DFT results

We ran PBEsol on v$_{\mathrm{Nb}}^{0}$ in NbVP (P31m) (vs. pure elements, 27 atoms/cell) and found that its defect formation energy is 3.07 eV.